When an O atom (bonded to 2 Zn at 1.97 to 2.05 Å and 2 In at 2.15 to 2.30 Å; 2.7 Å from the defect's centre; 6.9 Å into the amorphous InGaZnO4 from the interface) at an O vacancy with added F (charge +1; 6.0 Å into the amorphous InGaZnO4 from the interface) in a stack of amorphous Al2O3 on amorphous InGaZnO4 is calculated with HSE06 ΔSCF (remark: atoms' shifts narrowly missed their lab check; one small model of the interface; includes a wider rearrangement of the stack), the O 1s binding energy shift relative to the average inside the defect-free amorphous InGaZnO₄ is 0.18 eV.

When a substitutional Mn impurity at the Zr site in monoclinic ZrO₂ [P2₁/c] (charge +1, spin 2, about C1 symmetry, nucleus: O with 1 Mn at 1.83 Å and 2 Zr at 2.13 to 2.20 Å, 1.83 Å from the atom with the most spin) is calculated with HSE06 hybrid DFT, the a_iso(¹⁷O) is -3.03 MHz, the axial component of the ¹⁷O hyperfine tensor, (A∥ − A_iso)/2 is -5.18 MHz, the ¹⁷O quadrupole coupling constant is -4.19 MHz, the EFG asymmetry (Vxx − Vyy)/Vzz is 0.25, the atomic spin population (Voronoi partitioning) is 0.099 electrons and the Ns↑ − Ns↓ in the atom's PAW sphere is 0.002 electrons.

When Au migration along the fcc Ir Σ11 (113)[1-10] symmetric tilt GB is calculated with DFT (PBEsol) (remark: the same calculation in r2SCAN missed its lab check), the migration energy of the Au–vacancy pair on Ir sites along [1-10] is 1.72 eV and the migration energy of the Au–vacancy pair on Ir sites along [33-2] is 2.76 eV.

When Al,Y-codoped polar orthorhombic (Pca2_1) HfO₂ with Al on 3.12% and Y on 3.12% of the cation sites and compensating vacancies on 1.56% of the O sites (zero stress, single Hf₃₀AlYO₆₃ SQS cell, homogeneous polarization switching with polar and spacer layers interchanged) is calculated with HSE06 on r²SCAN+rVV10 geometries (remark: another path to the same state is lower), the calculated band-gap energy (at the transition state) is 5.5 eV.

When a substitutional Zr impurity at the Hf site neighboring a substitutional Ca impurity at the Hf site in monoclinic HfO₂ (charge -2, atom: Ca with 7 O at 2.20 to 2.40 Å, part of the defect) is calculated with r2SCAN meta-GGA, the Ca Bader charge q (ground state) is 1.56 e.

When the reaction Al(CH3)2Cl* → Al(CH3)2* + Cl* on Al-terminated RuAl(100) precovered with 14.9 Al per nm² (1.07 nm² cell) is calculated with harmonic transition-state theory on r²SCAN+rVV10//rev-vdW-DF2 (remark: the same calculation in rev-vdW-DF2 missed its lab check on clean surfaces' barriers; the layer is metastable; may be too fast, as any rise to the separated fragments isn't counted), the log10 kf(200 °C) in s⁻¹ is 9.4, the log10 kf(300 °C) in s⁻¹ is 10.2, the log10 kf(400 °C) in s⁻¹ is 10.7 and the log10 of the reactive sticking coefficient at 300 °C is 0.0.

When the gas-phase protolysis SiH2ClF + HF → SiH2F2 + HCl is calculated with CCSD(T)//ωB97X-D3(BJ), the heat of reaction ΔH at 298 K is -52.8 kJ mol⁻¹.

When diffusion of the pair of substitutional Si and a vacancy on Rh sites along the Σ5 (310)[001] symmetric tilt grain boundary in CsCl-type RhAl is calculated with DFT (PBEsol) (remark: not checked against measurements), the ΔEm ([001]) is 1.49 eV.